Calculated properties

Calculations on the orthorhombic Er2RhSi2B (134) surface (space group Fddd) with r2SCAN+rVV10 yield a surface energy σ of 1.7 J m-2.

Calculations on the (110) surface plane of orthorhombic Na2Ba9Sn3O4 (sodium barium tin oxide) (space group Cmmm) with r2SCAN+rVV10 yield a surface energy σ of 0.7 J m-2.

Calculations on the (112) surface of Ho3Ga5 (space group Cmcm) with r2SCAN yield a surface energy σ of 1.3 J m-2.

Calculations on the (210) surface plane of cubic NaReO3 (sodium rhenium oxide) (space group Pm-3m) with PBEsol yield a surface energy σ of 1.3 J m-2.

Calculations on the orthorhombic Ta2Mn2SiP (102) surface (space group Pmc21) with r2SCAN+rVV10 yield a surface energy σ of 2.4 J m-2.

With r2SCAN, we obtain for the (10-10) surface plane of hexagonal Lu3Ni7B2 (lutetium nickel boride) (space group P63/mmc) (no spin) a surface energy σ of 2.0 J m-2.

Calculations on the (110) surface of CsBeNbSe4 (space group I-4) with r2SCAN yield a surface energy σ of 0.1 J m-2.

Calculations on the (001) surface plane of orthorhombic FeCo2Si3 (iron cobalt silicide) (space group P212121) with r2SCAN yield a surface energy σ of 2.0 J m-2.

Calculations on the trigonal In2(CN2)3 (11-20) surface (space group P321) with r2SCAN+rVV10 yield a surface energy σ of 0.7 J m-2.

With r2SCAN, we obtain for the monoclinic Si4O7S2 (001) surface (space group C2/c) a surface energy σ of 0.4 J m-2.

With r2SCAN, we obtain for the (11-20) surface plane of rhombohedral CaTiO3 (calcium titanium oxide) (space group R-3) a surface energy σ of 1.0 J m-2.

Calculations on the (321) surface plane of tetragonal Mo4NiGe3 (molybdenum nickel germanide) (space group I4/mcm) (no spin) with r2SCAN yield a surface energy σ of 1.9 J m-2.